Calculated properties

r2SCAN with a full core hole run on amorphous InGaO_x (In/Ga = 3/1), O atom (neighbours In at 2.14 Å (which has 5 O), In at 2.17 Å (6 O), In at 2.26 Å (6 O), In at 2.40 Å (6 O)), pristine structure from quench run 4, 1 eV line broadening, absolute energy scale set by the measured peak of ZnO (remark: not checked against measurements; a learned potential made the glass) finished: peak absorption cross section at the oxygen K edge (1st peak out of 2) = 1.03 Mb, O K-edge XAS peak cross-section (peak 2 of 2) = 0.97 Mb
HISS run on a Si vacancy near the interface of HfO2/SiO2 on Si0.75Ge0.25(001) strained to Si, 7.3 Å into the Si0.75Ge0.25 from interface 4, the lower (001) face of Si0.75Ge0.25 against SiO2, at a site bonded to 1 Ge + 3 Si (remark: one site in one model; a nearby site is lower; a lower state of another sort isn't counted; includes a wider rearrangement of the stack; the carrier is trapped on other atoms nearby; the same calculation in HSE06 missed its lab check) finished: Fermi level position above the Si0.75Ge0.25 VBM where the stable charge state changes between +1 and 0 = 0.08 eV
r2SCAN run on amorphous InZnO_x (In/Zn = 1/2), Zn atom (neighbours O at 1.93, 1.95 and 1.98 Å; H at 1.65 Å; nearest metal Zn at 2.77 Å; 1.65 Å from the defect) at interstitial H (charge -1; as H on metal; nearest metals Zn at 1.7 Å, In at 2.0 Å, Zn at 2.7 Å, In at 2.8 Å and Zn at 2.9 Å) (remark: not checked against measurements; a learned potential made the glass; usually not the lowest form at this charge; includes a lasting rearrangement of the glass; without the cell's charged background, about 0.2 eV higher per unit of positive charge; with the core hole its sign may differ) finished: Zn 1s XPS binding energy shift (initial-state approximation) referenced to the mean of all Zn sites in the defect-free film = 0.36 eV, initial-state chemical shift of the Zn 1s XPS binding energy from the same atom's defect-free value = 0.21 eV
r2SCAN+rVV10 run on polar orthorhombic HfO2 (space group 29) with cation-site Er at 6.25% and compensating O vacancies on 1.56% of the O sublattice, (111) layer under equibiaxial strain of +2%, one Hf30Er2O63 special quasi-random cell, domain-wall-free switching with interchange of spacer and polar sublayers (remark: not checked against measurements) finished: reaction energy of polarization switching, E_final − E_initial, without dopant rearrangement = 8.9 meV per formula unit, ½ΔP on switching, c-axis component = 43.1 μC/cm², out-of-plane P_s = 24.5 μC/cm²
rev-vdW-DF2 run on clean Mo(110) surface, band of the antisymmetric W-F stretch of F bonded to Mo and W (2 modes per cell) at the reacting site before the step WF5* → WF4* + F* (earlier: WF6 dissociates at its bond to F), in-plane cell area of 1.1 nm² (remark: not checked against measurements) finished: surface-normal component of the infrared intensity per cell = 0.2 km/mol
PBE0-D3(BJ)/SMD//B3LYP-D4 run on the aqueous cleavage of the Ta-O bond of TaO(OH)2-OTaO(OH)2 (a cluster model of Ta2O5) by NH2OH (by its O), 3 further explicit waters, etchant at 1 mol/L, a path on which the metal first binds the new group (remark: this method missed its lab check; the metal has fewer neighbors than in many solids, so may react far more easily than its film; the metal may hold too few waters; ωB97M-V's barriers on metals are below measured ones; forms with a further bridge, which can be much lower, were left out) finished: effective activation Gibbs energy at 25 °C (maximum rise above the lowest preceding minimum, reactants included) = 56.6 kJ mol⁻¹, log10 of the per-bond transition state theory rate in s⁻¹ at 25 °C in 1 M etchant = 2.9
rev-vdW-DF2//r2SCAN+rVV10 run on α-quartz SiO2(0001) with 9.7 geminal silanols per nm², etch step (*O)2SiCl2 + HCl(g) + H2O(g) → (*O)SiCl3 + *OH + H2O(g) (HCl breaking the Si-O back bond, with H2O as the proton's relay), 1.44 nm² cell (remark: not checked against measurements) finished: energy of reaction for infinitely separated reactants and products = 0.21 eV, reaction energy from separated reactants to adsorbed products = -0.02 eV, E_des of the gaseous product = 0.22 eV
rev-vdW-DF2 run on cyclo[CCHCHCHCHCH] adsorbed on a Si/Ti-terminated C54-TiSi2(131) slab (axes a < b < c) (remark: this method missed its lab check) finished: ΔE_form (ref. CH4(g) and H2(g)) = 5.25 eV
B3LYP-D4/C-PCM with no outer waters run on neutral complex [Cr(C4H3O6)(H2O)3] in water, octahedral, quartet, ligand bound by 1 alcohol O and 2 carboxyl O, protonated at alcohol O; ligand, in any protonation state: L-tartrate finished: maximum harmonic vibrational wavenumber = 3809 cm-1
DLPNO-CCSD(T)/CBS//B3LYP-D4 plus ωB97M-V/SMD solvation run on the aqueous cleavage of the Si-O bond of Si(OSiH3)F2-OSiH3 (a cluster model of SiO2) by water, 1 further explicit water, in pure water, associative path (remark: this method missed its lab check) finished: ΔG of the product complex vs. separated reactants (25 °C) = 32.5 kJ mol⁻¹
r2SCAN on r2SCAN+rVV10 geometries run on a-ZrSiO4, one Ne atom, at one cell's bottleneck, in a ring of 3 Zr, 2 Si and 5 O atoms, centred 1.99 Å from the nearest atom of the undisturbed glass, closest contact Ne to O 2.25 Å (remark: not checked against measurements; a learned potential made the glass) finished: gas permeation barrier, taken as the maximum insertion energy along the easiest path through the glass with respect to the free gas = 1.70 eV, migration barrier from the lowest-energy site to the highest saddle point on the most favorable path through the glass = 1.60 eV
harmonic transition-state theory on RPBE//rev-vdW-DF2 run on surface reaction Mo(NH2)(PF3)5(ads) → Mo(PF3)5(ads) + NH2(ads) on Mo/N-terminated β-Mo2N(001) (remark: further bonds break past the saddle) finished: log10 of the rate constant of the forward reaction in s⁻¹ at 200 °C = 4.5, log10 of the rate constant of the forward reaction in s⁻¹ at 300 °C = 5.9, log10 of the rate constant of the forward reaction in s⁻¹ at 400 °C = 6.9, log10 of the reverse rate constant in s⁻¹ at 300 °C, per site at unit coverages = 4.2
HSE06 on r2SCAN geometries run on amorphous In-Ga oxide (In:Ga = 1:5), O atom (bonded to 1 In and 2 Ga at 1.82 to 2.05 Å), defect-free, quenched sample 5 (remark: such values missed their lab check; a learned potential made the glass; the sign means little, as η is near 1) finished: C_Q (e²qQ/h) of ¹⁷O = 4.99 MHz
r2SCAN run on amorphous InGaZnO4, O atom (bonded to 2 Ga and 2 Zn; 2.43 Å from the defect) at an O vacancy holding one H (charge -1; as H on metal; the missing O was bonded to 2 Ga and 1 Zn; nearest metals Ga at 1.4 Å, Zn at 1.9 Å, Ga at 2.3 Å, Ga at 3.0 Å and Zn at 3.4 Å) (remark: such values missed their lab check; a learned potential made the glass; it may ionize in a larger cell; metals trap two of the electrons, and in HSE06 such forms are almost never as stable as charge +1) finished: C_Q (e²qQ/h) of ¹⁷O = 2.10 MHz, electric field gradient asymmetry parameter = 0.46
PBEsol run on (0001)-oriented β-Si3N4 with 6.0 OH and 6.0 NH surface species per nm², band of the bend of OH bonded to Si (3 modes per cell) at the reacting site after the step O-H* + Hf(NMe2)4 → O-Hf(NMe2)3* + HNMe2, in-plane cell area of 1.5 nm² (remark: not checked against measurements; the product may have lower forms) finished: surface-normal component of the infrared intensity per cell = 77 km/mol
ωB97X-D3(BJ) run on precursor complex for gas-phase protolysis, MoO2Cl2 + CH3C(O)OH → MoO2(CH3C(O)O)Cl + HCl, multiplicity = 1 finished: hydrogen–chlorine distance for the bond that the reaction forms = 2.16 Å, H-Cl Mayer bond order (bond formed by the reaction) = 0.12
PBEsol at r2SCAN's lattice run on 4H-SiC, complex of Mg replacing Si and Ga replacing Si, 4H polytype, charge -1, Cs symmetry, local vibrational mode: the highest of 3, mostly of atoms other than the defect's Mg, in a phonon gap (remark: its lab check passed, but had no case like this; the ground state's spin is unsure) finished: vibrational frequency in the harmonic approximation = 680 cm-1
HISS run on interstitial H near the a-Al2O3/a-Si3N4 interface, host a-Si3N4, depth from interface 2: 2.3 Å, bonded neighbors: 1 N at q = +1, 1 Al and 1 Si at q = -1 (remark: one site in one model; a metastable level in HSE06; the H stays a proton, with its electrons on the stack's own atoms; its depth differs with its charge; the same calculation in HSE06 missed its lab check) finished: (0/-1) charge transition level above the VBM of amorphous Si3N4 = 0.55 eV
r2SCAN on HSE06 geometries run on MgO (space group Fm-3m), Zr on Mg's site, charge 0, spin 1, about D4h symmetry, nucleus: Zr with 6 O at 2.21 to 2.28 Å, part of the defect and with the most spin (remark: not checked against measurements) finished: e²qQ/h (⁹¹Zr) = 19.3 MHz
rev-vdW-DF2 run on surface reaction SiH3N(CH3)2_ad → SiH2N(CH3)2_ad + H_ad on Si-terminated Mo3Si(110) in the presence of 7.4 coadsorbed Br per nm², in-plane cell area 1.35 nm² (remark: this method missed its lab check on clean surfaces' barriers; getting through the layer probably has a higher barrier) finished: activation barrier relative to the adsorbed reactant = 0.86 eV, E_TS relative to the gas-phase reactant = 0.44 eV
ωB97M-V/C-PCM//B3LYP-D4 with no outer waters and a literature proton hydration energy run on the aqueous equilibrium [Sb(HO2)(OH)5]⁻ ⇌ [Sb(O2)(OH)5]²⁻ + H⁺, ligand, in any protonation state: peroxide (remark: the same calculation in ωB97M-V/SMD missed its lab check) finished: pKa value at 25 °C = 22.7
r2SCAN run on amorphous GaZnO_x (Ga/Zn = 1/5), Zn atom (with a share of the trapped electrons; neighbours O at 1.98, 2.07 and 2.09 Å; nearest metal Zn at 2.54 Å; 1.74 Å from the defect) at an O vacancy (charge 0; the missing O was bonded to 4 Zn; nearest metals Zn at 1.3 Å, Zn at 1.7 Å, Zn at 1.8 Å, Zn at 2.9 Å and Zn at 3.5 Å) (remark: a learned potential made the glass) finished: number of s electrons gained within the atom's sphere on introducing the defect = 0.06
r2SCAN run on amorphous InGaZnO_x (In/Ga/Zn molar ratio 1/4/1), Ga atom (bonded to 5 O at 1.84 to 2.07 Å), defect-free, melt-quenched sample 3 (remark: such values missed their lab check; a learned potential made the glass; the sign means little, as η is near 1) finished: gallium-71 quadrupolar coupling C_Q = -9.7 MHz, electric field gradient asymmetry parameter = 0.98
ωB97M-V//r2SCAN+rVV10 run on clean InAs(111)B-(2×2) surface, reaction AsH2C(CH3)3(g) → AsHC(CH3)3* + H* (dissociative adsorption) at two atoms of one trimer (bare As and bare As), A = 1.92 nm² per surface cell (remark: not checked against measurements) finished: E_ads of the unreacted molecule (negative = bound) = -0.54 eV, reaction energy with the separated reactants as the zero of energy, to the product = -0.48 eV
PBEsol run on Pt diffusion along the coincidence interface of Rh(111) with Al-terminated α-Al2O3(0001), commensurate 3:1 interface supercell, rotated 30°, Al2O3 strained -2.2%/-2.2% (remark: the same calculation in r2SCAN missed its lab check; an idealized interface; the cell's two interfaces act on each other across the thin layer) finished: migration barrier of the Pt_Rh–V_Rh complex in the [-101] direction = 1.73 eV, migration barrier of the Pt_Rh–V_Rh complex in the [1-21] direction = 1.73 eV
HSE06 (partly with r2SCAN force constants) + T-matrix and Boltzmann transport run on diamond cubic Si, substitutional K, 1×10²⁰ cm⁻³ neutral defects, each with 1 unpaired electron and potassium relaxed off-center (remark: the same calculation in r2SCAN missed its lab check; leaves out scattering by the defect's spin or reorientation; from a small supercell, whose images affect the defect strongly; rough, as an atom is too loosely held to be harmonic) finished: κ_ph at T = 200 K = 75.6 W/(m K), κ_ph at T = 400 K = 45.2 W/(m K), κ_ph at T = 600 K = 33.9 W/(m K)
r2SCAN run on Au (space group Fm-3m), dissolved Ag (remark: this method missed its lab check on differences between solutes) finished: activation energy for vacancy-mediated diffusion at equilibrium, referenced to the most stable site = 0.98 eV
B3LYP-D4/C-PCM run on third transition state in the aqueous oxidation of the Si-C bond of Si(OH)F2-CH2SiH3 (a cluster model of SiC or SiCO) by peracetic acid, 3 further explicit waters, etchant at 1 mol/L, multistep oxidation; at this point: C-O forms, Si-C breaks and O-O breaks finished: Si(central)–C(leaving) bond length = 2.000 Å, imaginary-mode frequency ν_i (magnitude) = 563 cm-1
ωB97X-D3(BJ) run on Ga(C2H5)(CH3)2 + Zn(C2H5)2 → Ga(C2H5)2(CH3) + Zn(C2H5)(CH3) (gas-phase ligand exchange) finished: reacting Ga-C bond length in reactant 1 = 1.97 Å, Mayer bond order of the reacting Ga-C bond in the first reactant = 1.04, net charge on the Ga atom in reactant 1 by Hirshfeld partitioning = 0.51 e, R_Zn–C (reacting bond in reactant 2) = 1.96 Å, Mayer bond order of the reacting Zn-C bond in the second reactant = 0.97, Hirshfeld charge on Zn in the second reactant = 0.48 e
PBEsol on HSE06 geometries run on monoclinic ZrO2 (space group P21/c), Al on Zr's site next to interstitial H, charge +1, spin 1/2, about C1 symmetry, nucleus: O with 1 Al at 1.96 Å and 3 Zr at 2.14 to 2.34 Å, 2.7 Å from the atom with the most spin (remark: a lower, rearranged state exists) finished: isotropic ¹⁷O HFCC = -2.75 MHz, ¹⁷O anisotropic hfi parameter (A∥ − a)/2 = -6.69 MHz, ¹⁷O quadrupole coupling constant = 0.87 MHz, net unpaired spin inside the atomic Voronoi polyhedron = 0.041 electrons
rev-vdW-DF2 run on monolayer of SnS2 atop a polar In2Te3 monolayer isostructural with α-In2Se3, cells: 2×2 on √3×√3, twist: 30°, polar layer: strained to match, dipole away from SnS2, sixfold side at the interface (remark: not checked against measurements; rough, as the gap is nearly or fully closed; sensitive to the choice of valence shells) finished: interlayer BE = 13.63 meV Å⁻², spacing of the atomic planes bounding the van der Waals gap = 3.400 Å
r2SCAN+rVV10 run on H-terminated Ge(110) (one H per surface Ge atom), etch step (*Ge)(*GeH)GeF2 + F2(g) → (*GeH)GeF3 + *GeF (F2 breaking the Ge-Ge back bond; once the site has reacted with 1 HF), simulation cell of 1.36 nm² (remark: its k-points omit Γ, so the gap may be too wide) finished: theoretical E_g of the thin slab before reaction, surface states included = 2.05 eV, theoretical thin-slab E_gap incl. surface states after reaction and desorption of any volatile product = 2.09 eV